Computed values

HSE06 run on Si3N4 on the polar faces of Al0.25Ga0.75N, N atom (bonded to 4 Ga at 1.93 to 1.97 Å; 2.3 Å from the defect's centre; 3.8 Å into the Al0.25Ga0.75N from the interface at the metal face (0001) of Al0.25Ga0.75N) at interstitial H (charge -1; 5.1 Å into the Al0.25Ga0.75N from the interface at the metal face (0001) of Al0.25Ga0.75N) in a stack (remark: one small model of the interface) finished: intrinsic-atomic-orbital (IAO) charge of N (ground state) = -0.85 e
HSE06 run on non-crystalline HfO2 layer over a non-crystalline In2O3 underlayer, added N atom (bonded to 2 In at 2.04 to 2.08 Å and 2 Hf at 2.06 to 2.18 Å; 0.1 Å into the amorphous In2O3 from the interface) at an O vacancy with 2 N in place of 2 O beside it (charge +6; 0.7 Å into the amorphous In2O3 from the interface) in a stack (remark: one small model of the interface; includes a wider rearrangement of the stack; an unsure alignment; atoms move off their sites; the defect has rebonded away from its first site) finished: intrinsic-atomic-orbital (IAO) charge of N (ground state) = -0.91 e
HSE06 run on Al2SiO5 on GaN(0001), N atom (bonded to 4 Ga at 1.92 to 2.00 Å; 2.0 Å from the defect's centre; 1.5 Å into the GaN from the interface at the Ga face (0001) of GaN) at a Ga dangling bond (backed by three N) (charge 0; spin moment 1 μB; 0.8 Å into the GaN from the interface at the Ga face (0001) of GaN) in a stack (remark: one small model of the interface) finished: intrinsic-atomic-orbital (IAO) charge of N (ground state) = -0.85 e